Computed values

We ran r²SCAN+rVV10 on a Ti atom (in Cl3Ti; bonded to 3 Cl, and to O of the surface) of the adsorbed product of the step O-H* + TiCl4 → O-TiCl3* + HCl on Ge(100)-(2×1), with one OH and one H on each dimer, and every OH on the same side of the row (coverage 0.78 per nm²) (remark: the product may have lower forms) and found that its minimum Ti–Cl bond length is 2.19 angstrom, its distance from Ti to its farthest bonded Cl neighbor is 2.24 angstrom, its adsorbate–surface Ti–O bond length is 1.73 angstrom and its perpendicular height above the outermost heavy atom of the adsorbate-free substrate is 1.1 angstrom.